Computed values

formula & space group & case & method & remark & result \\
\hline
TlInF$_{6}$ & R-3 & - & DD-r²SCANH with spin-orbit coupling & - & calculated energy band gap 7.38 eV \\
DyCu4Ag intermetallic & F-43m, cubic & - & r²SCAN & - & electrical resistivity at 300 K 30.4 μΩ-cm \\
SrBe11As2P6 & I-4m2 & - & r²SCAN+rVV10 & - & average volume per atom 14.3 A^3/atom \\
Fe3Ge4Sb3 & Im-3m & (211) surface & r²SCAN & - & vacuum work function 4.58 eV \\
TiCoB$_{4}$ & Pbam & - & r²SCAN & - & ω$_{max}$(Γ) without LO-TO splitting 1075 cm-1; lowest optic-mode frequency ω$_{opt}$,min 116 cm-1; RMS phonon frequency 567 cm-1 \\
LiIr & P-6m2 & - & PBEsol & - & bulk modulus K 158 GPa \\
ScBeB$_{4}$ & Cmmm & - & phonons alone in r²SCAN, at 300 K & - & r2SCAN electron mean free path at 300 K 21.7 nm \\
MgMnNi4Ge2 & Fd-3m & - & a learned potential, quasi-harmonic to first order, on a structure that the potential relaxed and DFT didn't & - & mean linear thermal expansivity at 300 K calculated with a machine-learned force field (MLFF) 17.7 10⁻⁶/K; linear thermal expansivity α averaged over 300–1000 K with a machine-learned force field 18.5 10⁻⁶/K; thermodynamic Grüneisen parameter at 300 K computed with a machine-learned interatomic potential 2.44; thermal pressure coefficient at 300 K from a machine-learning potential 7.65 MPa/K; a-axis CTE at 300 K (MLIP) 17.7 10⁻⁶/K; coefficient of thermal expansion in the b direction at 300 K calculated with a machine learning interatomic potential 17.7 10⁻⁶/K \\
ScCuSi$_{2}$As$_{4}$(101) & I-4 & - & r²SCAN & perhaps lowered by a distortion & γ$_{surf}$ 0.78 J m-2 \\
Nb$_{2}$O$_{3}$F$_{3}$ & R-3m & - & G₀W₀@r²SCAN & - & G0W0/r2SCAN relative band narrowing at E$_{F}$ 9 %; occupied band width W$_{occ}$ (G0W0 starting from r²SCAN) 0.48 eV; G0W0 quasiparticle weight at the Fermi level (r2SCAN starting point) 0.57 \\
SrThAs2 & R-3m & temperature: 300, grain: 50 & Boltzmann equation in PET-MAD, on a structure that the potential relaxed and DFT didn't & - & direction-averaged lattice thermal conductivity at 300 K from the phonon BTE with a machine-learning interatomic potential 4.76 W/m-K; lattice contribution to the thermal conductivity at 300 K, maximum over all directions (Boltzmann transport, machine-learnt potential) 5.60 W/m-K; lowest directional lattice thermal conductivity at 300 K from the Boltzmann transport equation with a machine-learning interatomic potential 3.07 W/m-K; ratio of κ$_{L}$ along the most conductive direction to that along the least conductive at 300 K (Boltzmann transport, ML interatomic potential) 1.82; MLIP-BTE average κ$_{lat}$ at 300 K with no isotope scattering 4.78 W/m-K; mean relative phonon linewidth at 300 K (BTE, machine-learning potential) 0.73 % \\
ScCuSn & F-43m & - & HSE06 & - & average volume per atom 20.0 A^3/atom \\